Calculated properties

| Crystal | Space group | Case | Theory | Result |
|---|---|---|---|---|
| ScInAl2N4 | Pm | C_N (next to 3 Al and 1 In), substitution level 1/16 | DFT-PBE | unit-cell parameter a 5.407 Å; lattice parameter b 3.347 Å; cell parameter along the c axis 5.752 Å; average bond length at the dopant site (4 nearest neighbors) 2.103 Å; ΔV/V (per-atom volumes) 0.943 % |
| SrPbTi2O6 | Pmm2 | N substituting for O (site 4 of 4), 16.7% N | DFT-PBE | unit-cell parameter a 3.755 Å; lattice parameter b 7.672 Å; cell parameter along the c axis 4.940 Å; average bond length at the dopant site (2 nearest neighbors) 1.975 Å; ΔV/V (per-atom volumes) 2.391 % |
| LaCuOS (lanthanum copper oxysulfide) | Cmme | at a (110) biaxial strain of +0.5% | DFT-PBE | unit-cell parameter a 5.628 Å; lattice parameter b 5.678 Å; cell parameter along the c axis 8.598 Å |
| Sr2NbTiO6 | P4/mmm | - | DFT-PBEsol | unit-cell parameter a 5.593 Å; cell parameter along the c axis 3.971 Å |
| Y2Sc2AlPN4 | Imm2 | - | DFT-PBEsol | unit-cell parameter a 3.429 Å; lattice parameter b 4.539 Å; cell parameter along the c axis 18.32 Å |
| RhCuAl4 | I422 | - | DFT-PBE | unit-cell parameter a 6.030 Å; cell parameter along the c axis 5.051 Å; density ρ 4.962 g/cm³; avg. NN distance rNN 2.565 Å; smallest interatomic separation 2.526 Å |
| YSc3InN5 | R3m | Si substituting for N (site 4 of 5), 1 in 15 | DFT-r2SCAN | unit-cell parameter a 3.335 Å; cell parameter along the c axis 40.17 Å; average bond length at the dopant site (6 nearest neighbors) 2.527 Å; ΔV/V (per-atom volumes) 4.586 % |
| L10 PdAu | P4/mmm | Li substituting for Pd, 1 in 16 | DFT-PBEsol | unit-cell parameter a 2.822 Å; cell parameter along the c axis 3.933 Å; average bond length at the dopant site (12 nearest neighbors) 2.786 Å; ΔV/V (per-atom volumes) -0.388 % |